Computed values

formula & symmetry & case & method & theoretical band gap [eV] & experiment \\
\hline
RbK2Tl2In2I7 & #139 & - & HSE06 hybrid DFT & 2.5 & - \\
BiGa$_{3}$O$_{6}$F$_{2}$ & Cmmm & - & evGW0 & 2.7 & - \\
TaO$_{2}$F (tantalum dioxyfluoride) & P3$_{1}$21 & - & HSE06 hybrid DFT & 4.7 & TaO2F (Pm-3m): optical gap 4.1 eV (powder, diffuse reflectance) \\
Mn$_{3}$Os$_{2}$Si & Immm & no spin & r2SCAN meta-GGA & 0.0 & - \\
Hf$_{2}$N$_{2}$Te & Immm & - & HSE06 hybrid DFT & 1.5 & - \\
Hf$_{5}$TaPt$_{6}$In$_{4}$Sb$_{2}$ & C2 & - & r2SCAN meta-GGA & 0.0 & - \\
Au$_{2}$In$_{22}$ZrGe$_{8}$S$_{44}$ & P$\bar{1}$ & no spin & r²SCANh & 1.7 & - \\
Ta$_{2}$FeCoSiSb & Pmn2$_{1}$ & - & r²SCAN+rVV10 & 1.2 & - \\
NaZr6AlBi & P4/nmm & - & r2SCAN meta-GGA & 0.0 & - \\
AcTaO4 & Cmc21 & - & r2SCAN meta-GGA & 3.8 & - \\
Li6CdTe4 & Fd-3m & - & HSE06 hybrid DFT & 0.0 & - \\
HgBe$_{2}$Te$_{3}$ & Imm2 & - & HSE06 with spin-orbit coupling & 1.7 & - \\